Calculations on the (100) surface of RbCuO2 (space group Cmcm) (12.1 Å film) with LDA yield a theoretical smallest direct gap of 0.781 eV.
With r2SCAN, we obtain for rhombohedral magnesium zirconate (space group R-3, No. 148) a theoretical smallest direct gap of 5.125 eV.